Calculations on molybdenum replacing hafnium (MoHf) in monoclinic HfO2 in P21/c (Q = 0, S = 1, ~C1) with DD-PBE0 on HSE06 geometries yield a sum of Hf atomic spin populations of 0.04 electrons, a sum of Mo atomic spin populations of 1.63 electrons and a sum of O atomic spin populations of 0.34 electrons. With r2SCAN on HSE06 geometries, we obtain for silicon replacing hafnium (SiHf) in ZrHfO4 in Pc (ferroelectric orthorhombic phase with alternating (001) planes of Hf and Zr, q = -1, S = 1/2, near-C1 symmetry) a sum of Hf atomic spin populations of 0.02 electrons, a sum of O atomic spin populations of 0.33 electrons, a sum of Si atomic spin populations of 0.60 electrons and a sum of Zr atomic spin populations of 0.04 electrons. Calculations on N on O's site next to a vacancy of O in HfSiO4 in I41/amd (charge +2, spin 1/2, about Cs symmetry) with HSE06 yield a sum of Hf atomic spin populations of -0.02 electrons, a sum of N atomic spin populations of 0.87 electrons, a sum of O atomic spin populations of 0.13 electrons and a sum of Si atomic spin populations of 0.01 electrons. Calculations on Hf on Si's site next to a vacancy of O in alpha-quartz SiO2 in P3221 (charge +1, spin 1/2, about C1 symmetry) with r2SCAN on HSE06 geometries (remark: this charge is never the stable one) yield a sum of Hf atomic spin populations of 0.28 electrons, a sum of O atomic spin populations of 0.28 electrons and a sum of Si atomic spin populations of 0.44 electrons.